[r²SCAN] FrCs3CuBr3 in Amm2: energy of mixing from Fr4CuBr3 and Cs4CuBr3 in the Cmmm structure = -0.131 meV/atom